Compound & Symmetry & Case & Method & Computed energy gap [eV] \\
\hline
InGa$_2$AlP$_4$ & P$\bar{4}$m2, #115 & +1.5% [001] uniaxial strain & HSE06@PBE & 2.14 \\
ordered AlAs$_{0.5}$Sb$_{0.5}$ & F$\bar{4}$3m, #216 & - & HSE & 1.24 \\